Computed values

We ran r2SCAN+SOC on Ga1 In3 N6 Sc2 in C2/m (remark: doubtful) and found that its hole conductivity effective mass (directional harmonic mean) is 0.477 m0. When the S1 Se1 Te1 Zn3 (100) surface in Imm2 (4.0 Å thick film) is calculated with HSE, the theoretical E_gap is 2.82 eV. When a neutral Pd vacancy (next to 3 Ca and 6 In) in CaPdIn in P31m (27-atom cell, from the pure elements) is calculated with HSE (remark: doubtful: it includes the strain energy of another functional's geometry), the E_f is 1.82 eV. We ran r2SCAN+D3(BJ) on Mg on the In site in As3 Ga2 In2 P1 in Cmm2 (1 in every 8 substituted) and found that its theoretical largest E_g near the Fermi energy is 0.724 eV and its theoretical HOMO-LUMO gap is 0.000 eV. When a nanosheet of Bi2 S3 Sb2 Se3 in Pmc21 (thickness of 2 layers) is calculated with r2SCAN+D3(BJ) (remark: doubtful), the hole conductivity effective mass (directional harmonic mean) is 0.526 m0. When the Ru1 Ta1 Ti4 (010) surface in C2/m (4.5 Å thick film) is calculated with HSE, the theoretical E_gap is 0.00 eV. When the Au1 Bi2 Ca1 (100) surface in I4/mmm (11.7 Å thick film) is calculated with HSE, the theoretical E_gap is 0.00 eV. We ran r²SCAN on Hf2TiSiGe in Pmc21 and found that its atomic volume is 17.5 Å3/atom. We ran GGA-PBEsol on the Ca1 O2 Zn1 (10-10) surface in P3121 (11.0 Å thick film) and found that its ionization energy is 4.88 eV. We ran vdW-DF-C09 on Cu on the Au site in Au2 Ba5 Ga1 in Fmmm (1 in every 8 substituted) (remark: doubtful: it includes the strain energy of another functional's geometry) and found that its substitution energy E_sub is 1.56 eV. We ran r²SCAN on Ag1 Ir1 Ni6 in P4/mmm (remark: doubtful) and found that its atomic volume is 11.9 Å3/atom. We ran DD-RSH-CAM on Cs1 K1 S1 Se1 in P3m1 and found that its theoretical E_gap is 3.37 eV.